DFT results

| compound | space group | case | measured | method | computed band gap E_g [eV] |
|---|---|---|---|---|---|
| AgF2H | P63/mmc | - | - | QSGW | 6.8 |
| ZnInAsSe | R3m | (0001) in-plane biaxial strain of +1%, no out-of-plane cell relaxation | - | r²SCAN | 0.6 |
| Ge₂O₃ | R3̄ | - | - | HISS | 4.3 |
| calcium pyroantimonate (Ca₂Sb₂O₇) | C2/m | - | Ca2Sb2O7 (weberite, Imma): band gap 3.9 eV | TASK | 4.0 |